ZnTe, Ni at an interstitial site by HSE06 hybrid DFT → shortest Ni–Te bond length, q = +1 2.56 Å
the gas-phase dissociative ionization e⁻ + ZnCl2(NH3) → ZnCl(NH3) + Cl⁺ + 2 e⁻ by B2GP-PLYP-D3(BJ)//ωB97X-D3(BJ) (remark: not checked against measurements) → thermochemical threshold at 0 K 17.48 eV